Computed values

At the hybrid DFT (HSE06) level, epsilon-VO(PO₄) (space group Cc) shows a calculated least direct gap of 3.34 eV and a calculated band gap with spin-orbit coupling of 3.31 eV.
According to hybrid DFT (HSE06), beta-NaLiSO₄ has a calculated least direct gap of 7.69 eV and a calculated band gap with spin-orbit coupling of 7.69 eV.
According to hybrid DFT (HSE06), Cs2CdCrBr6 (space group I4/mmm) has a calculated least direct gap of 2.04 eV.
According to hybrid DFT (HSE06), EuCuP₂O₇ (space group P1̄) has a calculated least direct gap of 0.17 eV.